First-principles data

DFT (PBEsol) gives LiAgF4 (No. 14) a shortest Ag nearest-neighbour distance of 1.909 Å and a longest Ag bond length in the first coordination shell of 1.928 Å.
DFT (PBE) predicts that elemental silver (No. 12) has a shortest Ag nearest-neighbour distance of 2.907 Å and a longest Ag bond length in the first coordination shell of 2.940 Å.
r2SCAN meta-GGA predicts that Au3Ag2Sn (No. 12) has a shortest Ag nearest-neighbour distance of 2.859 Å and a longest Ag bond length in the first coordination shell of 3.544 Å.
DFT (PBE) predicts that W3Ag (P2/m) has a shortest Ag nearest-neighbour distance of 2.701 Å and a longest Ag bond length in the first coordination shell of 3.258 Å.